Calculated properties

| Crystal | Symmetry | Case | Functional | Computed electronic band gap [eV] |
|---|---|---|---|---|
| I<sub>2</sub>Pb | - | freestanding sheet, +0.5% biaxial strain in its plane | r2SCAN | 2.92 |
| monoclinic S<sub>3</sub>Sc<sub>5</sub>SeSi | Cm, no. 8 | -3.6% biaxial strain in the (010) plane, other dimensions held | r2SCAN | 0.00 |
| hexagonal CuGa<sub>2</sub>Mg<sub>6</sub> | P-62m, no. 189 | - | WC | 0.00 |
| Y2Cu2Al | Cmmm | - | AM05 | 0.00 |
| monoclinic As<sub>4</sub>B<sub>2</sub>GaIn | Cm, no. 8 | at 10 GPa | HSE06 | 0.66 |
| trigonal C<sub>2</sub>Ge<sub>3</sub>Pb | P3m1, no. 156 | -1.5% biaxial strain in the (11-20) plane | HSE06 | 0.00 |
| triclinic BeSe<sub>2</sub>Zn | P1, no. 1 | - | evGW@r2SCAN | 3.96 |
| tetragonal CoFe<sub>5</sub>Ni<sub>2</sub> | I4/mmm, no. 139 | +1% biaxial strain in the (001) plane | PBEsol | 0.00 |
| hexagonal Ga<sub>2</sub>Mg<sub>6</sub>Zn | P-62m, no. 189 | - | MS2 | 0.00 |
| trigonal Ge<sub>2</sub>SbScTe<sub>5</sub> | P3m1, no. 156 | - | HSE06 | 0.63 |
| KNaThCl6 | Cm | on the lattice of KNaPuCl6 | HSE06 | 6.50 |
| tetragonal CuGaMg<sub>4</sub> | I422, no. 97 | at 2 GPa | HSE06 | 0.00 |